DFT (r2SCAN) run on Pd2Pt4Cu3 in P3m1 finished: interband ε2 (0.5 eV) = 115, interband ε2 (0.75 eV) = 55, interband ε2 (1 eV) = 33, interband ε2 (1.25 eV) = 25, interband ε2 (1.5 eV) = 22, interband ε2 (2 eV) = 17